When a F interstitial defect in monoclinic InGaZnO4 (space group P2/m) (ordered rows of Ga and Zn, defect charge -1, Cs point symmetry) is calculated with RPBE at r2SCAN's lattice, the F–Ga bond length at the defect is 2.007 angstrom.